Computed values

Task: estimate the DFT-r2SCAN result for a metal with a share of the trapped electrons at an O vacancy holding one H (charge -1; with two electrons trapped on metals) in amorphous InGaZnO₄ (remark: such values missed their lab check; a learned potential made the glass; some sites may ionize in a larger cell; some sites include a lasting rearrangement of the glass; most sites are probably less stable than at charge +1).
Answer: ⁶⁷Zn QCC magnitude (C_Q), avg. of 19 sites where the metal is Zn 21.7 MHz, smallest magnitude of C_Q = e²qQ/h for ⁶⁷Zn among 19 sites where the species is Zn 9.0 MHz, maximum absolute nuclear quadrupole coupling constant C_Q of zinc-67 among 19 sites where that atom is zinc 48.1 MHz, 1σ dispersion in the magnitude of C_Q (e²qQ/h) for ⁶⁷Zn over 19 zinc sites 10.3 MHz, size of the quadrupole coupling C_Q of ⁶⁷Zn (mean over the 3 sites where it's bonded to 2 O and 1 H) 29.5 MHz and size of the quadrupole coupling C_Q of ⁶⁷Zn (mean over the 12 sites where it's bonded to 3 O) 20.0 MHz